Calculated properties

According to HISS+SOC, Cd3Hg2Se4Te (space group R3m) has a calculated VBM–CBM gap of 0.33 eV.
According to r²SCAN, NaCuMnSe2 (space group Cm) (under biaxial strain of +0.8% in the (001) plane) has an a of 7.141 angstrom, a unit-cell edge length b of 4.125 angstrom, a cell parameter along the c axis of 7.105 angstrom, a mass per unit volume of 4.751 g/cm³, a mean nearest-neighbour (NN) spacing of 2.584 angstrom and a distance from copper to the closest atom in its first coordination shell of 2.502 angstrom.
According to optB88-vdW, Zr2MoSb (space group P4/mmm) has a density of states N(E) averaged over approximately E_F ± 0.2 eV of 0.676 states/eV per atom and a Fermi-surface average of v_F of 4.178 10⁵ m/s.
At the DD-r²SCANH level, FrCrTe2 (space group R-3m) shows a net magnetization of 0.75 μB per atom.